formula; symmetry; theory; result
K2EuSiSe5; P21/c; r2SCAN+rVV10; "number of 3p electrons per potassium atom in filled states 6.0; occupied K 3p band center relative to the valence band maximum -15.40 eV; number of 5d electrons per europium atom in filled states 1.4; number of 4f electrons per europium atom in filled states 6.9; occupied Eu 4f band center relative to the valence band maximum -0.10 eV; number of 3p electrons per silicon atom in filled states 2.3"
tetragonal Tl3InAt4; I4/mmm, No. 139; r2SCAN+rVV10; "number of 6s electrons per thallium atom in filled states 2.0; occupied Tl 6s band center relative to the valence band maximum -5.20 eV; number of 6p electrons per thallium atom in filled states 1.0; occupied Tl 6p band center relative to the valence band maximum -3.71 eV; number of 5s electrons per indium atom in filled states 1.9; occupied In 5s band center relative to the valence band maximum -3.54 eV"
triclinic C14H13N3O4S2; P-1, No. 2; r2SCAN+rVV10; "number of 2p electrons per nitrogen atom in filled states 3.5; occupied N 2p band center relative to the valence band maximum -5.14 eV; number of 3p electrons per sulfur atom in filled states 2.6; occupied S 3p band center relative to the valence band maximum -4.84 eV"
Hf5CoSn3; P63/mcm; r2SCAN; "number of 5d electrons per hafnium atom in filled states 3.2; occupied Hf 5d band center relative to the Fermi level -2.04 eV; number of 3d electrons per cobalt atom in filled states 7.8; occupied Co 3d band center relative to the Fermi level -2.47 eV; number of 5s electrons per tin atom in filled states 1.3; occupied Sn 5s band center relative to the Fermi level -8.08 eV"
RbUO3Br; P21/m; r2SCAN; "number of 2p electrons per oxygen atom in filled states 4.4; occupied O 2p band center relative to the valence band maximum -2.56 eV; number of 4p electrons per bromine atom in filled states 5.4; occupied Br 4p band center relative to the valence band maximum -1.10 eV"
monoclinic K2Y2TeS6; C2/m, No. 12; r2SCAN+rVV10; "number of 3p electrons per sulfur atom in filled states 4.8; occupied S 3p band center relative to the valence band maximum -1.80 eV"
monoclinic CsCd5Cl11 (cesium cadmium chloride); C2/m, No. 12; r2SCAN+rVV10; "number of 5p electrons per cesium atom in filled states 6.0; occupied Cs 5p band center relative to the valence band maximum -5.96 eV; number of 4d electrons per cadmium atom in filled states 10; occupied Cd 4d band center relative to the valence band maximum -6.79 eV; number of 3p electrons per chlorine atom in filled states 5.7; occupied Cl 3p band center relative to the valence band maximum -1.56 eV"
orthorhombic Ag2Au6Sb (silver gold antimonide); Cmmm, No. 65; r2SCAN; "number of 5p electrons per antimony atom in filled states 3.4; occupied Sb 5p band center relative to the Fermi level -4.40 eV"
tetragonal V3As2O9; P4bm, No. 100; r2SCAN+U+rVV10; "number of 2p electrons per oxygen atom in filled states 4.9; occupied O 2p band center relative to the valence band maximum -3.97 eV"
hexagonal LaRu3Si2 (lanthanum ruthenium silicide); P6/mmm, No. 191; r2SCAN; "number of 5d electrons per lanthanum atom in filled states 2.0; occupied La 5d band center relative to the Fermi level -2.29 eV; number of 4f electrons per lanthanum atom in filled states 0.2; occupied La 4f band center relative to the Fermi level -1.45 eV; number of 4d electrons per ruthenium atom in filled states 7.5; occupied Ru 4d band center relative to the Fermi level -2.46 eV"
orthorhombic La-Rh-Pt-Al compound LaRhPtAl5; Imm2, No. 44; r2SCAN; "number of 5d electrons per lanthanum atom in filled states 2.1; occupied La 5d band center relative to the Fermi level -2.37 eV; number of 4f electrons per lanthanum atom in filled states 0.2; occupied La 4f band center relative to the Fermi level -1.56 eV; number of 4d electrons per rhodium atom in filled states 8.5; occupied Rh 4d band center relative to the Fermi level -3.09 eV"
triclinic Rb5Np2F12 (rubidium neptunium fluoride); P-1, No. 2; r2SCAN+U; "number of 4p electrons per rubidium atom in filled states 6.0; occupied Rb 4p band center relative to the Fermi level -11.44 eV; number of 6d electrons per neptunium atom in filled states 1.1; occupied Np 6d band center relative to the Fermi level -6.16 eV; number of 5f electrons per neptunium atom in filled states 3.8; occupied Np 5f band center relative to the Fermi level -1.49 eV"
monoclinic PtIn2Bi2Se2 (platinum indium bismuth selenide); C2/m, No. 12; r2SCAN+rVV10; "number of 5d electrons per platinum atom in filled states 9.0; occupied Pt 5d band center relative to the Fermi level -3.61 eV; number of 5s electrons per indium atom in filled states 1.2; occupied In 5s band center relative to the Fermi level -5.35 eV; number of 5p electrons per indium atom in filled states 1.7; number of 6s electrons per bismuth atom in filled states 1.9"
hexagonal YTiGe3 (yttrium titanium germanide); P6_3/mmc, No. 194; r2SCAN; "number of 4d electrons per yttrium atom in filled states 2.0; occupied Y 4d band center relative to the Fermi level -3.29 eV; number of 3d electrons per titanium atom in filled states 3.1; occupied Ti 3d band center relative to the Fermi level -2.03 eV; number of 4s electrons per germanium atom in filled states 1.4; occupied Ge 4s band center relative to the Fermi level -9.10 eV"
BaCd2Ti2O7; Imm2; r2SCAN; "number of 5p electrons per barium atom in filled states 5.9; occupied Ba 5p band center relative to the valence band maximum -10.76 eV; number of 4d electrons per cadmium atom in filled states 9.9; occupied Cd 4d band center relative to the valence band maximum -7.05 eV; number of 3d electrons per titanium atom in filled states 2.0; occupied Ti 3d band center relative to the valence band maximum -3.26 eV"
triclinic C10H12N2O3S; P-1, No. 2; r2SCAN+rVV10; "number of 2p electrons per nitrogen atom in filled states 2.7; occupied N 2p band center relative to the valence band maximum -6.74 eV; number of 3p electrons per sulfur atom in filled states 3.8; occupied S 3p band center relative to the valence band maximum -3.04 eV"